r²SCAN run on Sc2(TeO3)3 [P63/m], at 600 K finished: lattice thermal conductivity (kL) = 1.1 W/m-K, isotopically pure lattice thermal conductivity = 1.2 W/m-K, phonon thermal conductivity for a grain size of 100 nm = 1.0 W/m-K, lattice contribution to the thermal diffusivity = 0.51 mm²/s, ρc_v = 2.26 MJ/(m³ K), heat-capacity-weighted relative anharmonic linewidth (% of phonon frequency) = 7.4
r²SCAN+U run on ZnCo3F8 [C222], T = 300 K finished: cutoff frequency for 50% of the phonon heat transport in 100 nm grains = 64 cm^-1, cutoff frequency for 90% of the phonon heat transport in 100 nm grains = 176 cm^-1
r²SCAN+rVV10 run on BaSr2CaTe4 [P2/m] finished: F_vib including zero-point energy at 50 K = 17 meV per atom, F_vib including zero-point energy at 100 K = 10 meV per atom, F_vib including zero-point energy at 200 K = -20 meV per atom, F_vib including zero-point energy at 298 K = -62 meV per atom, F_vib including zero-point energy at 600 K = -235 meV per atom, F_vib including zero-point energy at 1000 K = -523 meV per atom
r²SCAN run on wollastonite-type CaGeO3 finished: slope of Eg(T) at room temperature = -1.19 meV/K, zero-point renormalisation (ZPR) of Eg = -663 meV, Eg(300 K) − Eg(static lattice) = -868 meV, band gap shift ΔEg at room temperature relative to 0 K = -205 meV, average ion-clamped dielectric constant = 3.00
r²SCAN + spin-orbit coupling run on Ga2TeSe2 [Cc], hole-type charge carriers finished: Seebeck coefficient at 900 K and a carrier concentration of 1e+18 cm⁻³ = 657 μV/K, Seebeck coefficient at 900 K and a carrier concentration of 1e+19 cm⁻³ = 460 μV/K, Seebeck coefficient at 900 K and a carrier concentration of 1e+20 cm⁻³ = 269 μV/K, Seebeck coefficient at 900 K and a carrier concentration of 1e+21 cm⁻³ = 115 μV/K
r²SCAN run on BaGe6N8 [Imm2] (remark: signs depend on the cell's orientation) finished: electronic contribution to the Pockels coefficient r23 = -0.51 pm/V, electronic contribution to the Pockels coefficient r13 = -0.24 pm/V, electronic contribution to the Pockels coefficient r33 = 1.37 pm/V, electronic contribution to the Pockels coefficient r42 = -0.53 pm/V, electronic contribution to the Pockels coefficient r51 = -0.23 pm/V
r²SCAN+U run on Sr2CoInO5 [Cmc21], at 300 K finished: cutoff frequency for 50% of the phonon heat transport = 57 cm^-1, cutoff frequency for 90% of the phonon heat transport = 185 cm^-1
r²SCAN+rVV10 run on ScInSe3 [Cmc21] (remark: has imaginary modes) finished: lowest phonon frequency ω_min (imaginary shown as negative) = -12 cm^-1, max. phonon frequency = 288 cm^-1, highest LO phonon frequency at Γ = 288 cm^-1
r²SCAN+rVV10 run on PSe [P21/c], at 300 K finished: lattice thermal conductivity (kL) = 0.73 W/m-K, isotopically pure lattice thermal conductivity = 0.76 W/m-K, phonon thermal conductivity for a grain size of 100 nm = 0.63 W/m-K, lattice contribution to the thermal diffusivity = 0.52 mm²/s, ρc_v = 1.40 MJ/(m³ K), heat-capacity-weighted relative anharmonic linewidth (% of phonon frequency) = 1.7
r²SCAN+U and HSE06 run on CaNiP2O7 [P-1] finished: high-frequency dielectric constant = 2.87, ionic permittivity = 5.38, index of refraction = 1.69, birefringence = 0.024, electronic zero-frequency reflectivity R(0) = 0.066, electronic polarizability αe = 11.4 Å³ per formula unit
PBEsol + spin-orbit coupling run on Ti2SbP [P63/mmc] finished: ρa(300 K) = 34 micro-ohm cm, electrical resistivity along the c axis at room temperature = 28 micro-ohm cm
r²SCAN+U run on ZnV2O4 [I41/a], T = 300 K finished: κL along a = 26 W/m-K, b-direction phonon thermal conductivity kph = 26 W/m-K, lattice thermal conductivity along [001] = 28 W/m-K
r²SCAN run on V3Co [Pm-3n] finished: average V vibrational frequency ωav = 242 cm^-1, average Co vibrational frequency ωav = 211 cm^-1
HSE06 + spin-orbit coupling run on Cu2InAlSe4 [I-42m], hole-type charge carriers finished: maximum power factor divided by relaxation time at room temperature with a Seebeck coefficient magnitude of at least 100 μV/K = 9.8 ×10¹⁰ W/(m K² s)
r²SCAN run on Sb3O4Cl [P2/c] finished: max. phonon frequency = 770 cm^-1, highest LO phonon frequency at Γ = 770 cm^-1, arithmetic mean of the phonon frequencies = 271 cm^-1, ΘD from the first moment of the phonon DOS = 520 K, width of the widest forbidden frequency range between phonon bands = 15 cm^-1, ZPE = 50.4 meV per atom
r²SCAN+U run on TaV2O6 [Amm2], vanadium 2p3/2 core state finished: core-level-to-VBM binding energy difference = 514.99 eV